First-principles data

BH$_{3}$ on B/Rh(211) at an B precoverage of 10.3 atoms/nm², A = 1.07 nm² | rev-vdW-DF2 | minimum bond length from adsorbed-species boron to surface rhodium 2.12 Å | minimum bond length from adsorbed-species hydrogen to surface rhodium 1.80 Å | maximum B–H bond distance in the adsorbate 1.32 Å